Simulation summary

HfO2:Ce (Pca2₁, Ce on 6.25% of cation sites), (111) film at +1% biaxial strain, one quasi-random Hf30Ce2O64 cell, uniform polarization reversal through the tetragonal structure by LDA (remark: not checked against measurements) → switching barrier E_b 59.3 meV per formula unit, end-point energy difference of the switching path (final minus initial) at fixed dopant arrangement 0.1 meV per formula unit, spontaneous polarisation along c, taken as half the switched charge 51.9 μC cm⁻²
polar orthorhombic (Pca21) HfO2 with Mg on 3.12% of the cation sites and compensating vacancies on 1.56% of the O sites, (111) film at -1% biaxial strain, one quasi-random Hf31MgO63 cell, uniform polarization reversal with the polar and spacer layers swapping roles by r²SCAN+rVV10 (remark: not checked against measurements; another path to the same state is lower) → switching barrier E_b 85.5 meV per formula unit
B-doped wurtzite AlN with B on 16.7% of cation sites, stress-free, one quasi-random Al40B8N48 cell, lowest unconstrained path found for polarization reversal in 48 formula units by LDA (remark: not checked against measurements) → switching barrier E_b 82.9 meV per formula unit
polar Pca2₁ ZrO2 containing Y on 6.25% of cation sites together with compensating O-site vacancies on 1.56% of O sites, (001) film at -2% biaxial strain, one quasi-random Zr30Y2O63 cell, lowest unconstrained path found for polarization reversal in 32 formula units by LDA (remark: not checked against measurements) → switching barrier E_b 17.3 meV per formula unit
polar orthorhombic HfO2 (space group Pca2_1) with 12.5% of the cations replaced by Y and 12.5% by Nb, stress-free, one quasi-random Hf24Y4Nb4O64 cell, lowest unconstrained path found for polarization reversal in 32 formula units by LDA (remark: not checked against measurements) → switching barrier E_b 36.1 meV per formula unit
polar o-ZrO2 co-doped with cation-site Ta (3.12%) and anion-site N (1.56%), stress-free, one quasi-random Zr31TaO63N cell, uniform polarization reversal with the polar and spacer layers swapping roles by r2SCAN (remark: not checked against measurements; another path to the same state is lower) → switching barrier E_b 74.0 meV per formula unit
Hf0.5Zr0.5O2:Si (Pca2₁, Si on 6.25% of cation sites), (001) film at -2% biaxial strain, one quasi-random Hf15Zr15Si2O64 cell, lowest unconstrained path found for polarization reversal in 32 formula units by LDA (remark: not checked against measurements; the path passes a structure below both polar states) → switching barrier E_b 10.3 meV per formula unit
germanium-doped Pca2_1 ZrO2 (6.25% of cation sites) with the dopants filling neighbouring cation planes perpendicular to the polar c axis successively, stress-free, Zr30Ge2O64 cell, uniform polarization reversal through the tetragonal structure by r2SCAN (remark: not checked against measurements) → switching barrier E_b 3.8 meV per formula unit, end-point energy difference of the switching path (final minus initial) at fixed dopant arrangement 0.0 meV per formula unit, spontaneous polarisation along c, taken as half the switched charge 38.9 μC cm⁻²